We ran DFT (PBEsol) on Ni at the Σ5 (210)[001] symmetric tilt grain boundary in fcc Cu (1.17 solute atoms per nm²) (remark: the same calculation in r2SCAN missed its lab check; the solute's site lies off the boundary plane) and found that its segregation energy from its most stable site in bulk Cu (negative if bound) (most stable site) is 0.01 eV.

When the reaction H(g) → H(surface) on W(110) slab, initially bare, with H surface coverage of 10.6 atoms per square nanometre (0.85 nm^2 surface supercell) is calculated with r2SCAN+rVV10 (remark: this method missed its lab check), the mean reaction energy (from zero up to this coverage) is -3.18 eV.

We ran DFT (PBEsol) on P substituting for Ru at the Σ5 (310)[001] symmetric tilt grain boundary in CsCl-type RuAl (one solute atom per 0.84 nm²) (remark: not checked against measurements) and found that its segregation energy from a substitutional site in bulk RuAl (negative if bound) (most stable site) is -2.33 eV.

We ran r2SCAN meta-GGA on HfO<sub>2</sub> in the tetragonal P42/nmc structure with Cr replacing 18.8% of the cations, charge-balanced by vacancies on 4.69% of the O sites (fully relaxed, single Hf<sub>26</sub>Cr<sub>6</sub>O<sub>61</sub> SQS) (remark: not checked against measurements; the tetragonal cell is distorted, and is tetragonal only on average) and found that its mean optical permittivity is 4.86.

When the gas-phase reaction AsCl3 + NH3 → AsCl2(NH2) + HCl is calculated with transition-state theory on PBE0-D3(BJ) (remark: not checked against measurements; the saddle lies below the separated products; the barrier from the reactants' complex may be much higher), the log10 of the rate per molecule in s⁻¹ under 100 Pa of the co-reactant (200 °C) is 0.1, the log10 of the rate per molecule in s⁻¹ under 100 Pa of the co-reactant (300 °C) is 0.6 and the log10 of the rate per molecule in s⁻¹ under 100 Pa of the co-reactant (400 °C) is 0.9.

When the gas-phase dissociative electron attachment e⁻ + ZrCl4(SMe2) → ZrCl3(SMe2)⁻ + Cl is calculated with PBE0-D3(BJ)//ωB97X-D3(BJ) (remark: not checked against measurements; a ground state's spin is unsure), the thermochemical threshold energy at 0 K is 3.70 eV.

When a Zn atom (neighbours O at 1.99, 2.04 and 2.06 Å; H at 1.71 Å; nearest metal Ga at 3.13 Å; 1.71 Å from the defect) at an O vacancy holding one H (charge 0; as H on metal; the missing O was bonded to 4 Zn; nearest metals Zn at 2.0 Å, Zn at 2.0 Å, Zn at 2.0 Å, Zn at 2.2 Å and Zn at 3.2 Å) in a-In–Ga–Zn–O with cation ratio In:Ga:Zn = 1:3:6 is calculated with r2SCAN meta-GGA (remark: a learned potential made the glass; it may ionize in a larger cell; this form is never the stable one in HSE06), the net s spin on the atom (in its PAW sphere) is -0.004 electrons, the net p spin on the atom (in its PAW sphere) is 0.001 electrons and the net d spin on the atom (in its PAW sphere) is 0.008 electrons.

When an O atom (in CO2; bonded to C; accepting 2 H bonds from N) of reacted CO2 (turned into CH2NO2 (with NH2 from the slab, on Si)) on amorphous Si<sub>3</sub>N<sub>4</sub> surface with 4.3 NH<sub>2</sub> and 4.3 NH groups per nm² (at a coverage of 0.86/nm²) is calculated with r2SCAN+rVV10 (remark: one small patch, and a learned potential made the glass; the surface is metastable, as it has a lower form; other products may be lower), the bond length O-C is 1.22 Å, the shortest hydrogen-bond length from H to its acceptor (accepted from N) is 2.16 Å and the height above the adsorbate-free surface's top heavy atom is 0.4 Å.

We ran transition-state theory on HSE06-D3(BJ)//r2SCAN+rVV10 on tetrakis(dimethylamido)hafnium adsorbed on a full inhibitor layer of acetylacetone (enol) (bound by Hacac + OH* → C5H7O2* + H2O; 2.8 per nm²) on Cu<sub>2</sub>O(100) model of the Cu native oxide, with 5.6 bridging OH sites per nm² (simulation cell cross-section 1.43 nm²) (remark: not checked against measurements; with estimated vibrations) and found that its log10 of the rate constant of molecular desorption in s⁻¹ (150 °C) is 12.6.

We ran ωB97M-V//ωB97X-D3(BJ) on the gas-phase dissociative ionization e⁻ + 1-C6H12 → CH2CHCH2CH2 + C2H5⁺ + 2 e⁻ (parent molecule: 1-hexene) and found that its thermochemical threshold energy at 0 K is 11.72 eV.

When a C atom (in CH3; bonded to 3 H, and to Al and 2 Ni of the surface) of reacted InMe3 (split into C2H6In (on Al and Ni) and CH3 (on Al and Ni)) on clean NiAl(110) slab (at a coverage of 1.08/nm²) is calculated with RPBE ΔSCF on r2SCAN+rVV10 geometries (remark: not checked against measurements; other products may be lower), the core-level C 1s binding-energy shift (relative to C bonded to 3 H and In in gaseous InMe3, after adding the adsorbate-free surface's work function) is -0.63 eV.

We ran LC-ωPBE-D3(BJ)/SMD//B3LYP-D4 with no outer waters on the aqueous conversion of [BaF(OH)(H2O)7] (distorted tricapped trigonal prismatic, singlet) to [BaF(OH)(H2O)5] (capped trigonal prismatic, singlet) (equation balanced using liquid H2O) (remark: not checked against measurements) and found that its standard Gibbs energy change at 25 °C is -13.1 kJ/mol.

We ran ωB97M-V/C-PCM//B3LYP-D4 on hydrolysis of the Si–Si bond in the SiGe cluster model Si(GeH<sub>3</sub>)<sub>2</sub>(OH)-SiH<sub>3</sub> in aqueous solution (direct reaction in pure water with 3 more waters included explicitly, no intermediate adduct) (remark: this method missed its lab check; the change with temperature is unreliable) and found that its log10 of the Eyring rate per bond in s⁻¹ (80 °C, in pure water) is -5.6 and its log10 of the Eyring rate per bond in s⁻¹ (160 °C, in pure water) is -3.7.

We ran r2SCAN+rVV10 on a full inhibitor layer of aniline (bound by aniline → C6H6N* + H*) on bare C54 TiSi<sub>2</sub>(001) surface (A = 1.57 nm², θ = 4.5 molecules nm⁻²) (remark: the full layer is bonded otherwise than a lone molecule; the slab has a lower form) and found that its mean length of the N-Ti bonds to the surface is 1.97 Å, its mean Bader charge of a molecule's largest adsorbed fragment is -0.48 e and its change in the cell's dipole moment from the uninhibited surface (positive if its positive end points outward) is -0.07 e Å.

When a vacancy of O next to a vacancy of O in alpha-quartz SiO2 [P3221] (charge +1, spin 1/2, about C1 symmetry, nucleus: Si with 2 O at 1.64 Å and 1 Si at 2.41 Å, with the most spin) is calculated with HSE06 hybrid DFT (remark: this charge is never the stable one; the isotropic part lacks core polarization), the principal ²⁹Si hyperfine value (smallest in size) is -643 MHz, the principal ²⁹Si hyperfine value (middle in size) is -649 MHz and the principal ²⁹Si hyperfine value (largest in size) is -839 MHz.

When gaseous BMe3(SMe2) is calculated with PBE0-D3(BJ), the B-C distance (centre to ligand) is 1.613 Å, the B-S distance (centre to ligand) is 2.051 Å, the intrinsic atomic orbital charge on the central B is 0.09 e and the Bader charge on the central B is 1.88 e.

We ran PBE0-D3(BJ) on gaseous Zr(SiH3)(OMe)3 and found that its Zr-Si distance (centre to ligand) is 2.775 Å, its Zr-O distance (centre to ligand) is 1.909 Å, its intrinsic atomic orbital charge on the central Zr is 1.43 e and its Bader charge on the central Zr is 2.41 e.

We ran TASK on near-interface V_N, Si<sub>3</sub>N<sub>4</sub> on the polar faces of Al<sub>0.25</sub>Ga<sub>0.75</sub>N (amorphous Si<sub>3</sub>N<sub>4</sub> on Al<sub>0.25</sub>Ga<sub>0.75</sub>N(000-1) (N face), interface no. 2, 3.7 Å from the interface into the Si<sub>3</sub>N<sub>4</sub>, site with 3 Si nearest neighbours) (remark: one site in one model; includes a wider rearrangement of the stack; the carrier is trapped on other atoms nearby; the defect moves or rebonds away from this site; not converged with the cell's size; the same calculation in HSE06 missed its lab check) and found that its transition level above valence band of Al0.25Ga0.75N (+3/0) is 1.21 eV.

We ran rev-vdW-DF2 on the surface reaction CH<sub>3</sub>NH<sub>2</sub>(a) → CH<sub>3</sub>NH(a) + H(a) on the Si termination of hexagonal MoSi<sub>2</sub>(10-11) (remark: not checked against measurements) and found that its reaction energy (each species adsorbed separately) is -0.55 eV.

When the gas-phase reaction B(NEtMe)3 → BH(NEtMe)2 + MeN=CHMe is calculated with transition-state theory on ωB97M-V//PBE0-D3(BJ) (remark: not checked against measurements), the log10 of the high-pressure rate constant in s⁻¹ (200 °C) is -17.6, the log10 of the high-pressure rate constant in s⁻¹ (300 °C) is -12.1 and the log10 of the high-pressure rate constant in s⁻¹ (400 °C) is -8.2.

When the gas-phase ligand-exchange reaction SiF<sub>4</sub> + Al(CH<sub>3</sub>)<sub>2</sub>Cl → SiClF<sub>3</sub> + Al(CH<sub>3</sub>)<sub>2</sub>F is calculated with CCSD(T)//ωB97X-D3(BJ) (remark: not checked against measurements), the reaction enthalpy at 298 K is 35.1 kJ/mol.

We ran r2SCAN on r2SCAN+rVV10 geometries on a free-standing (11-20) film of 2 cation layers cut from α (corundum, R-3c) Ga2O3 (indexed on a 5.0 × 5.0 × 13.4 Å cell, bare) (remark: not checked against measurements) and found that its energy of the crystal that it was cut from relative to the bulk β (C2/m) phase is 28.6 meV per cation.

When Si<sub>0.5</sub>Ge<sub>0.5</sub>(100)-(2×1) with one H per dimer atom, after substituting Br for 1.6 H per nm² (1.23 nm^2 surface supercell) is calculated with rev-vdW-DF2//r2SCAN+rVV10 (remark: one random arrangement of the alloy; r2SCAN+rVV10 missed its lab check on level shifts), the shift of the vacuum level from the unmodified surface (against the potential deep in the slab) is 0.33 eV.

When a cluster of 3 Cu atoms on the bare MgO(100) surface (lowest-energy structure found, unreacted with the surface) is calculated with rev-vdW-DF2 (remark: the same calculation in r2SCAN+rVV10 missed its lab check), the binding energy per atom against isolated adatoms (positive if bound) is 0.84 eV, the energy to detach one atom as an isolated adatom is 0.91 eV, the energy per atom relative to the bulk metal is 1.72 eV and the binding energy per atom against free atoms (positive if bound) is 1.88 eV.

When the surface reaction CH<sub>2</sub>CH(ads) + O(ads) → CH<sub>2</sub>C(ads) + OH(ads) on Rh(111) is calculated with harmonic transition-state theory on r2SCAN+rVV10//rev-vdW-DF2 (remark: the same calculation in rev-vdW-DF2 missed its lab check on barriers; the slab's lower magnetic state isn't used), the log10 of the forward rate constant in s⁻¹ (200 °C, per site at unit coverages) is 1.6, the log10 of the forward rate constant in s⁻¹ (300 °C, per site at unit coverages) is 3.7, the log10 of the forward rate constant in s⁻¹ (400 °C, per site at unit coverages) is 5.2 and the log10 of the backward rate constant in s⁻¹ (300 °C, per site at unit coverages) is 1.4.

We ran B2GP-PLYP-D3(BJ)//ωB97X-D3(BJ) on gaseous InF2(OH) (name: difluoro(hydroxo)indium) (remark: not checked against measurements) and found that its vertical ionization energy is 12.35 eV, its adiabatic ionization energy is 11.20 eV, its vertical electron affinity is 1.08 eV, its adiabatic electron affinity is 2.06 eV and its anion vertical detachment energy is 3.16 eV.

When a C dangling bond (backed by three Si, a C adatom over a second-layer C) near the interface of nitrided SiO2 on the polar faces of 4H-SiC (0.5 Å into the amorphous SiO2 from interface 1, the Si face, (0001), of 4H-SiC against nitrided SiO2, total charge +1, reaction: C-H + H in a bond of the channel → bare C + H2) is calculated with r2SCAN + transition-state theory with a kT/h prefactor (remark: one path at one site in one model; the bonds that change differ from those named; an end point may not be fully relaxed; more than one step, with one saddle converged; the same calculation in HSE06 missed its lab check), the log10 of the zero-point-corrected forward rate per second (at 125 °C) is -0.9 and the log10 of the zero-point-corrected forward rate per second (at 400 °C) is 5.0.

We ran r2SCAN meta-GGA on an O atom (bonded to 3 In and 1 Ga; 2.74 Å from the defect) at an O vacancy holding two H (charge 0; as two H on metals; the missing O was bonded to 3 In and 1 Zn; nearest metals In at 2.1 Å, Zn at 2.3 Å, In at 2.5 Å, In at 2.6 Å and Zn at 3.4 Å) in a-In–Ga–Zn–O with cation ratio In:Ga:Zn = 1:1:2 (remark: such values missed their lab check; a learned potential made the glass; includes a lasting rearrangement of the glass) and found that its quadrupole coupling C_Q of ¹⁷O is 2.42 MHz and its field-gradient asymmetry η is 0.47.

We ran DFT (PBEsol) on O-doped wurtzite Ga<sub>0.75</sub>Sc<sub>0.25</sub>N with O on 6.25% of anion sites and charge-compensating vacancies on 2.08% of cation sites (fully relaxed, one Ga<sub>35</sub>Sc<sub>12</sub>N<sub>45</sub>O<sub>3</sub> SQS, uniform switching through the layered hexagonal (P6_3/mmc) structure) (remark: not checked against measurements) and found that its switching barrier is 225.1 meV per formula unit and its energy of the reversed state relative to the start, with the dopants left in place is 9.8 meV per formula unit.

We ran r2SCAN meta-GGA on substitutional N at the O site in a-InGaZnO with In:Ga:Zn = 1:3:2 (on a threefold-coordinated O site with Ga (1.82, 1.88 Å) and Zn (1.94 Å) neighbors in the pristine host) (remark: a learned potential made the glass; not checked against measurements, and a related check on crystals missed; the RPA puts such levels lower in energy; one site in one model) and found that its transition level below conduction band (+1/-1) is 0.96 eV.

We ran CCSD(T)//ωB97X-D3(BJ) on gaseous PH2(OEt) (name: ethoxyphosphine) (remark: not checked against measurements) and found that its vertical ionization energy is 9.92 eV and its adiabatic ionization energy is 8.78 eV.

When an In atom (neighbours O at 2.06, 2.09, 2.13, 2.15 and 2.25 Å; nearest metal Ga at 3.01 Å) in amorphous InGaZnO4 (cooled at 270 K/ps) (defect-free, quenched sample 5) is calculated with r2SCAN meta-GGA (remark: not checked against measurements; a learned potential made the glass), the initial-state In 1s binding-energy shift (relative to its element's mean in the defect-free film) is 0.11 eV.